Computed values

ScMn2BC in Cmcm, #63
functional: DFT (r2SCAN)
atomic volume: 11 Å^3/atom